According to PBEsol, TiUCsTe<sub>5</sub> (Pmma) has a net magnetic moment μ of 0.22 μB/atom.
According to PBEsol, the (110) surface of Fe2Co3Pt5 (P4/mmm) (7.6 Å film) has a net magnetic moment μ of 1.38 μB/atom.
According to PBEsol, IrFeTi<sub>2</sub> (1 1 0) (Fm-3m) (6.4 Å thick) has a net magnetic moment μ of 0.03 μB/atom.
At the TASK level, Cr<sub>2</sub>Ti<sub>2</sub>CN<sub>3</sub> (R-3m) shows a net magnetic moment μ of 0.62 μB/atom.
According to r2SCAN, Fe<sub>3</sub>CrNb<sub>2</sub> (10-10) (P6<sub>3</sub>/mmc) (12.5 Å thick) (remark: doubtful) has a net magnetic moment μ of 0.89 μB/atom.
At the HSE06 level, Mo3PdSe8 (R-3) shows a net magnetic moment μ of 0.33 μB/atom.
At the rev-vdW-DF2 level, Au2FeCoF12 (P-1) shows a net magnetic moment μ of 0.54 μB/atom.
According to HSE06, U2TlSe6 (Immm) has a net magnetic moment μ of 0.49 μB/atom.